Pt2PdBa6 (#162) by r2SCAN+rVV10 -> mean Bader basin volume (Ba) 45.8 Å³, mean Bader basin volume (Pd) 42.3 Å³, mean Bader basin volume (Pt) 42.9 Å³